Within SevenNet-0 (machine-learned potential), HfLi$_{7}$NaO$_{6}$ [P1] is found to have a heat of formation of -2.2 eV/atom.
NbHfC$_{2}$ [R-3m] was studied in MACE-MPA-0 (machine-learned potential), where its heat of formation equals -0.8 eV/atom.
Within PBEsol, Mg3Pt2Al [Fd-3m] is found to have a heat of formation of -0.8 eV/atom.
InAgAu$_{3}$ [P3m1] was studied in PET-MAD-S 1.6 (machine-learned potential), where its heat of formation equals -0.1 eV/atom.
PbSi$_{5}$Ge$_{3}$C$_{3}$ [Cm] was studied in PET-MAD-S 1.6 (machine-learned potential), where its heat of formation equals 0.4 eV/atom.
Sn$_{2}$TiS$_{3}$Se$_{3}$ [P3m1] was studied in PBEsol (remark: doubtful: it includes the strain energy of another functional's geometry), where its heat of formation equals -0.6 eV/atom.
Within MACE-MPA-0+D3(BJ) (machine-learned potential), Zn$_{5}$MgHg$_{2}$S$_{4}$Te$_{4}$ [P1] is found to have a heat of formation of -0.5 eV/atom.
Within PBE+D3(BJ), a 2D form of ZrHfSeS$_{5}$ [Pm] (layer count 1) is found to have a heat of formation of -1.3 eV/atom.
Within SevenNet-0 (machine-learned potential), ordered In$_{0.6}$Al$_{0.4}$As [Imm2] is found to have a heat of formation of -0.3 eV/atom.
A 2D form of MoW$_{2}$S$_{6}$ [Cm] (layer count 1) was studied in PET-OMat-S+D3(BJ) (machine-learned potential), where its heat of formation equals -0.9 eV/atom.
Within PBEsol, a 2D form of Hf$_{3}$S$_{5}$Se [R3] (layer count 1) (remark: doubtful: it includes the strain energy of another functional's geometry) is found to have a heat of formation of -1.5 eV/atom.
Within rev-vdW-DF2, ordered WS$_{1.5}$Se$_{0.5}$ [Pm] (remark: doubtful: it includes the strain energy of another functional's geometry) is found to have a heat of formation of -0.9 eV/atom.